{"compound": "clean copper (111) surface", "system": "tricarbonyl(trimethylenemethane)ruthenium adsorbed on a full inhibitor layer of HCOOH (bound by HCOOH → CHO2* + ½ H2; 6.7 per nm²), surface cell area 1.48 nm², p = 10 Pa", "method": "transition-state theory on r2SCAN+rVV10", "remark": "not checked against measurements; with estimated vibrations", "log10 of the equilibrium fractional coverage by the intact molecule, ignoring reactions (250 °C)": -9.1}
{"compound": "amorphous WO3 with 4.1 OH per nm² (a model of tungsten's native oxide), carrying the product of O-H* + Mo(cht)(CO)3 → O-Mo(CO)3(cht·H)*", "system": "H2 adsorbed, surface cell area 1.46 nm², p = 10 Pa", "method": "transition-state theory on rev-vdW-DF2//r2SCAN+rVV10", "remark": "not checked against measurements; one patch of a glass that a learned potential made; the precursor's own reaction is doubtful", "log10 of the equilibrium fractional coverage by the intact molecule, ignoring reactions (250 °C)": -7.1}
{"compound": "clean TiN (100) facet", "system": "bis(ethylcyclopentadienyl)ruthenium adsorbed on a full inhibitor layer of diethyl disulfide (bound by Et2S2 → 2 C2H5S*; 2.8 per nm²), surface cell area 1.78 nm², p = 10 Pa", "method": "transition-state theory on rev-vdW-DF2//r2SCAN+rVV10", "remark": "not checked against measurements; its electronic state is in doubt; with estimated vibrations", "log10 of the equilibrium fractional coverage by the intact molecule, ignoring reactions (250 °C)": -9.9}
{"compound": "bare Ru(0001)", "system": "triisobutylaluminium adsorbed on a full inhibitor layer of aniline (bound by aniline → C6H6N* + ½ H2; 1.9 per nm²), less one molecule per cell,, 1.57 nm² cell, gas at 10 Pa", "method": "transition-state theory on r2SCAN+rVV10", "remark": "not checked against measurements; with estimated vibrations", "log10 of the equilibrium fractional coverage by the intact molecule, ignoring reactions (250 °C)": 0.0}
{"compound": "amorphous SiO2 with 4.1 OH per nm²", "system": "MoO2Cl2 adsorbed on a full inhibitor layer of phenylphosphonic acid (bound by PhPO3H2 + OH* → PC6H6O3* + H2O; 3.4 per nm²), 1.45 nm² cell, gas at 10 Pa", "method": "transition-state theory on ωB97M-V//r2SCAN+rVV10", "remark": "not checked against measurements; one patch of a glass that a learned potential made; the slab has a lower form; with estimated vibrations", "log10 of the equilibrium fractional coverage by the intact molecule, ignoring reactions (400 °C)": -5.0}
{"compound": "clean tungsten (110) surface", "system": "HfCl4 adsorbed on a full inhibitor layer of 1,2-ethanedithiol (bound by ethanedithiol → C2H5S2* + ½ H2; 3.4 per nm²), less one molecule per cell,, surface cell area 1.48 nm², p = 10 Pa", "method": "transition-state theory on optB88-vdW//r2SCAN+rVV10", "remark": "not checked against measurements; with estimated vibrations", "log10 of the equilibrium fractional coverage by the intact molecule, ignoring reactions (250 °C)": 0.0}
{"compound": "uncovered cubic TaN(100) in a distorted form", "system": "tetrakis(dimethylamido)hafnium adsorbed on a full inhibitor layer of aniline (bound by aniline → C6H6N* + ½ H2; 3.9 per nm²), less one molecule per cell,, surface cell area 1.54 nm², p = 10 Pa", "method": "transition-state theory on r2SCAN+rVV10", "remark": "not checked against measurements; its electronic state is in doubt; the ideal slab's distortion is peculiar to this cell; with estimated vibrations", "log10 of the equilibrium fractional coverage by the intact molecule, ignoring reactions (250 °C)": -4.6}
{"compound": "hydroxylated monoclinic ZrO2(-111), with 4.5 bridging OH per nm²", "system": "MoCl5 adsorbed on a full inhibitor layer of butanal (bound by butanal + H* → C4H9O*; 3.0 per nm²), less one molecule per cell,, 1.33 nm² cell, gas at 10 Pa", "method": "transition-state theory on rev-vdW-DF2//r2SCAN+rVV10", "remark": "not checked against measurements; with estimated vibrations", "log10 of the equilibrium fractional coverage by the intact molecule, ignoring reactions (400 °C)": -4.7}
{"compound": "amorphous HfO2 with 6.7 OH/nm²", "system": "(cyclopentadienyl)indium adsorbed on a full inhibitor layer of (dimethylamino)trimethylsilane (bound by SiMe3(NMe2) + H* → SiC3H9* + C2H7N; 2.5 per nm²), surface cell area 1.19 nm², p = 10 Pa", "method": "transition-state theory on r2SCAN+rVV10", "remark": "not checked against measurements; one patch of a glass that a learned potential made; with estimated vibrations", "log10 of the equilibrium fractional coverage by the intact molecule, ignoring reactions (250 °C)": -6.5}
{"compound": "clean cobalt (0001) surface", "system": "H2O adsorbed on a full inhibitor layer of 3-hexyne (bound by hexyne → C6H9* + ½ H2; 3.4 per nm²), surface cell area 1.47 nm², p = 10 Pa", "method": "transition-state theory on rev-vdW-DF2//r2SCAN+rVV10", "remark": "r2SCAN+rVV10 missed its lab check on layers' densities and losses", "log10 of the equilibrium fractional coverage by the intact molecule, ignoring reactions (250 °C)": -8.0}
{"compound": "clean molybdenum (110) surface", "system": "H2 adsorbed on a full inhibitor layer of trimethylamine (bound by NMe3 → C3H8N* + ½ H2; 3.3 per nm²), surface cell area 1.54 nm², p = 10 Pa", "method": "transition-state theory on rev-vdW-DF2//r2SCAN+rVV10", "remark": "r2SCAN+rVV10 missed its lab check on layers' densities and losses", "log10 of the equilibrium fractional coverage by the intact molecule, ignoring reactions (250 °C)": -7.6}
{"compound": "OH-terminated 4H-SiC(0001) (one OH per surface Si atom)", "system": "methoxo(methyl)bis(methylcyclopentadienyl)hafnium adsorbed, surface cell area 0.98 nm², p = 10 Pa", "method": "transition-state theory on r2SCAN+rVV10", "remark": "not checked against measurements; on the hexagonally stacked one of this polytype's two terraces", "log10 of the equilibrium fractional coverage by the intact molecule, ignoring reactions (250 °C)": -7.7}
{"compound": "OH-terminated a-MoO3 (4.1 OH/nm²) as a model for molybdenum native oxide", "system": "bis(ethylcyclopentadienyl)ruthenium adsorbed on a full inhibitor layer of acetic acid (bound by AcOH + OH* → C2H3O2* + H2O; 4.1 per nm²), less one molecule per cell,, surface cell area 1.46 nm², p = 10 Pa", "method": "transition-state theory on optB88-vdW//r2SCAN+rVV10", "remark": "not checked against measurements; a structure isn't fully relaxed; one patch of a glass that a learned potential made; the reference layer relaxed to a lower form; with estimated vibrations", "log10 of the equilibrium fractional coverage by the intact molecule, ignoring reactions (250 °C)": -5.5}
{"compound": "pristine C54-TiSi2(001)", "system": "MoCl5 adsorbed on a full inhibitor layer of ethanol (bound by EtOH → C2H5O* + H*; 5.1 per nm²), less one molecule per cell,, surface cell area 1.57 nm², p = 10 Pa", "method": "transition-state theory on optB88-vdW//r2SCAN+rVV10", "remark": "not checked against measurements; the slab has a lower form; with estimated vibrations", "log10 of the equilibrium fractional coverage by the intact molecule, ignoring reactions (400 °C)": 0.0}
{"compound": "bare Pt(111)", "system": "tetraisopropoxohafnium adsorbed, 1.67 nm² cell, gas at 10 Pa", "method": "transition-state theory on rev-vdW-DF2//r2SCAN+rVV10", "remark": "this method missed its lab check on desorption; its electronic state is in doubt", "log10 of the equilibrium fractional coverage by the intact molecule, ignoring reactions (250 °C)": 0.0}
{"compound": "CoSi2(111) terminating in a Si-Co-Si sandwich layer, without adsorbates", "system": "MoCl5 adsorbed on a full inhibitor layer of butanethiol (bound by BuSH → C4H9S* + H*; 3.6 per nm²), less one molecule per cell,, surface cell area 1.10 nm², p = 10 Pa", "method": "transition-state theory on rev-vdW-DF2//r2SCAN+rVV10", "remark": "not checked against measurements; with estimated vibrations", "log10 of the equilibrium fractional coverage by the intact molecule, ignoring reactions (400 °C)": -0.7}
{"compound": "Si(100)-2×1 fully covered by H–Si–Si–OH dimers with the same orientation along the row", "system": "RuO4 adsorbed, surface cell area 1.18 nm², p = 10 Pa", "method": "transition-state theory on r2SCAN+rVV10", "remark": "not checked against measurements; a lower, reacted state exists; an electron probably moves on adsorption", "log10 of the equilibrium fractional coverage by the intact molecule, ignoring reactions (250 °C)": -4.1}
{"compound": "amorphous Ta2O5 at a coverage of 4.7 OH/nm² after conversion of one O-H* site to O-Mo(NᵗBu)₂(NMe₂)* by Mo(NᵗBu)₂(NMe₂)₂ with release of HNMe₂", "system": "H2 adsorbed, surface cell area 1.27 nm², p = 10 Pa", "method": "transition-state theory on ωB97M-V//r2SCAN+rVV10", "remark": "not checked against measurements; one patch of a glass that a learned potential made; the reference surface relaxed to a lower form; the slab has a lower form", "log10 of the equilibrium fractional coverage by the intact molecule, ignoring reactions (250 °C)": -7.7}
{"compound": "fluorine-functionalized amorphous Al2O3 at a coverage of 7.2 F/nm²", "system": "bis(ethylbenzene)molybdenum adsorbed, surface cell area 2.22 nm², p = 10 Pa", "method": "transition-state theory on rev-vdW-DF2//r2SCAN+rVV10", "remark": "not checked against measurements; a structure isn't fully relaxed; one patch of a glass that a learned potential made; the slab has a lower form", "log10 of the equilibrium fractional coverage by the intact molecule, ignoring reactions (250 °C)": -4.2}
{"compound": "Ru(0001) surface covered by disordered RuO2 with 3.8 OH/nm² (Ru native-oxide model)", "system": "trimethylaluminium adsorbed, surface cell area 1.57 nm², p = 10 Pa", "method": "transition-state theory on rev-vdW-DF2//r2SCAN+rVV10", "remark": "not checked against measurements; a lower, reacted state exists; includes a change of the surface's moments; includes a rearrangement of the surface; its electronic state is in doubt; one patch of a glass that a learned potential made", "log10 of the equilibrium fractional coverage by the intact molecule, ignoring reactions (250 °C)": -0.3}